SCAN run on CuAu-ordered InAlAs2 (P-4m2), neutral As interstitial, 32-atom cell, from the pure elements (remark: doubtful: it includes the strain energy of another functional's geometry) finished: formation energy = 2.86 eV
PBEsol run on rutile VO2 (P42/mnm), Sb substituting for V, 1 in 8 finished: density of states within about 0.4 eV of the Fermi level = 0.473 states/eV per atom, spin polarisation near the Fermi level = 74.56 %, net spin moment of the cell = 7.966 μB, largest spin moment on one atom = 0.955 μB
PBE run on Hf5Ga3 (P63/mcm), neutral Hf-on-Ga antisite, 32-atom cell finished: density of states within about 0.4 eV of the Fermi level = 0.776 states/eV per atom
PBEsol run on GeSb2SeTe3, neutral Te_Se center in a sheet, 28-atom supercell, elemental reference states finished: formation energy = 0.23 eV
MACE-MPA-0 (machine-learned potential) run on β-zirconium monosilicide(001) surface (#63), 13.1 Å slab finished: surface energy = 1.89 J/m²
LDA run on L12 Fe3Ni(111) surface, 4.0 Å slab finished: magnetic moment = 2.17 μB per atom
r2SCAN run on orthorhombic Ta3CN2 (#25), neutral C_N center (site 3 of 3), 24-atom simulation cell finished: density of states within about 0.4 eV of the Fermi level = 0.254 states/eV per atom
PBEsol run on rhombohedral GaBAs2 (#160), Sn_Ga center, 1 of 7 replaced finished: substitution energy = 1.61 eV
r2SCAN run on tetragonal MoCo(101) surface (#123), 12.8 Å slab (remark: doubtful: it includes the strain energy of another functional's geometry) finished: surface energy = 2.84 J/m²
HSE06+D3(BJ) run on cubic KNa3I4 (#221), Te_I center (next to 6 Na), 1 of 16 replaced finished: net spin moment of the cell = 1 μB, largest spin moment on one atom = 0.449 μB
PBEsol run on tetragonal SrCaTi2O6 (#121) (remark: doubtful: the cell and its end members may not have kept one structure) finished: energy of mixing from SrTiO3 and CaTiO3 in the I4/mcm structure = 6.355 meV/atom
r2SCAN run on orthorhombic SnSiO4 (#20) finished: lattice constant a = 7.208 Å, lattice constant b = 7.227 Å, lattice constant c = 7.423 Å